The point defect O_i in KAgO [I4/mmm] was studied in DFT-HSE06, where its (0/1-) CTL above the VBM equals 1.36 eV and its (0/1-) CTL below the CBM equals 1.58 eV.

The point defect Fe_Ga in Ag2Ga2TeSe3 [C2] was studied in DFT-HSE06, where its (0/1-) CTL above the VBM equals 0.53 eV and its (0/1-) CTL below the CBM equals 0.83 eV.

The point defect Cd_i in MgCdTe2 [P3m1] was studied in DFT-HSE06 (remark: further charges may be stable), where its (2+/1+) CTL above the VBM equals 0.99 eV, its (2+/1+) CTL below the CBM equals 1.24 eV, its (1+/0) CTL above the VBM equals 1.36 eV and its (1+/0) CTL below the CBM equals 0.87 eV.

S on O's site in β-Ga2O3 [C2/m] was studied in DFT-HSE06 (remark: S_O(+4) may not be converged; the host may rearrange around S_O(+4)), where its (4+/2+) CTL above the VBM equals 1.18 eV and its (4+/2+) CTL below the CBM equals 3.00 eV.

In on Ag's site in Ag2InGaSe4 [I-4] (site 2a at 0 0 0) was studied in r2SCAN+rVV10 with HSE06 band edges (remark: further charges may be stable), where its (2+/1+) CTL above the VBM equals 1.14 eV, its (2+/1+) CTL below the CBM equals 0.05 eV, its (1+/0) CTL above the VBM equals 1.17 eV and its (1+/0) CTL below the CBM equals 0.01 eV.

Within DFT-HSE06, Mg-site vanadium in Mg3HgSe4 [Pmn21] (site 4b at 0.25 0.33 0.5) is found to have a (1+/0) CTL above the VBM of 1.67 eV and a (1+/0) CTL below the CBM of 0.90 eV.

Within DD-RSH-CAM, the point defect Br_S in LaPS [Pnma] (site 4c at 0.01 0.25 0.31) is found to have a (1+/0) CTL above the VBM of 0.74 eV and a (1+/0) CTL below the CBM of 0.02 eV.

Within DFT-HSE06, the point defect V_P in yttrium pentaphosphide (YP5) [P21/m] (site 4f at 0.29 0.53 0.4) is found to have a (1+/0) CTL above the VBM of 0.67 eV and a (1+/0) CTL below the CBM of 0.04 eV.

Within r2SCAN+rVV10 with HSE06 band edges, the point defect N_Se in YScSe3 [C2/m] (site 8j at 0.24 0.16 0.25) is found to have a (0/1-) CTL above the VBM of 0.01 eV and a (0/1-) CTL below the CBM of 1.43 eV.

A Li_i-Ga_Si pair in low quartz (silicon dioxide) was studied in DFT-HSE06 (remark: Ga_Si–Li_i can rearrange into a lower defect), where its (1+/0) CTL above the VBM equals 0.37 eV and its (1+/0) CTL below the CBM equals 7.42 eV.

O vacancy in ZrOS [P213] was studied in DD-RSH-CAM (remark: further charges may be stable), where its (2+/1+) CTL above the VBM equals 1.96 eV, its (2+/1+) CTL below the CBM equals 1.88 eV, its (1+/0) CTL above the VBM equals 2.47 eV and its (1+/0) CTL below the CBM equals 1.37 eV.

Within DFT-HSE06, interstitial O in MoO3 [Pna21] is found to have a (2+/1+) CTL above the VBM of 1.21 eV, a (2+/1+) CTL below the CBM of 1.87 eV, a (1+/0) CTL above the VBM of 1.99 eV, a (1+/0) CTL below the CBM of 1.08 eV, a (0/2-) CTL above the VBM of 2.36 eV and a (0/2-) CTL below the CBM of 0.72 eV.

Within DD-RSH-CAM, the point defect Mo_As in barium orthoarsenate (Ba3(AsO4)2) [R-3m] is found to have a (1+/0) CTL above the VBM of 5.51 eV, a (1+/0) CTL below the CBM of 2.80 eV, a (0/1-) CTL above the VBM of 6.79 eV and a (0/1-) CTL below the CBM of 1.53 eV.

Within r2SCAN+rVV10 with HSE06 band edges, the point defect I_Te in Na14Mg2Te9 [P-3] (site 1a at 0 0 0) is found to have a (1+/0) CTL above the VBM of 2.95 eV and a (1+/0) CTL below the CBM of 0.08 eV.

Li on Be's site in ZnBe3Te4 [P-43m] was studied in DFT-HSE06, where its (0/1-) CTL above the VBM equals 0.12 eV and its (0/1-) CTL below the CBM equals 2.59 eV.

A Si_Hf-La_Hf pair in monoclinic hafnium dioxide [P21/c] was studied in PBE0 (remark: some electrons of La_Hf–Si_Hf(-3) may be the host's own), where its (1-/3-) CTL above the VBM equals 5.64 eV.